## HfZrSeTe3 (Cm), sheet, 2 layers
r²SCAN+D3(BJ) results
work function: 4.9 eV

## LaPd2GeSb (P4/nmm), (110) surface, 8.9 Å film
PET-OMat-S (machine-learned potential) results
surface energy: 0.9 J/m2

## La6C2N (C2/m), (010) surface, 7.3 Å film
DFT (PBEsol) results
surface energy: 0.9 J/m2

## Au$_5$Cu$_4$Ge (No. 123), (101) facet, 6.1 Å film
vdW-DF results
density of states within about 0.2 eV of the Fermi level: 0.344 states/eV per atom